DFT results

A W atom occupying a Mo lattice site in MAX-phase Mo2GaC (6.25% W-doped) was studied in r2SCAN meta-GGA, where its a-axis length equals 3.062 angstrom, its c lattice constant equals 13.08 angstrom, its average distance from the dopant site to its 3 nearest neighbors equals 2.104 angstrom and its change in cell volume per atom equals -0.019 %.
Within DFT (PBEsol), the ZnIn2(101) surface [I4/mcm] (6.3 Å thin film) is found to have an average DOS within approximately ±0.2 eV of the Fermi level of 0.519 states/eV per atom.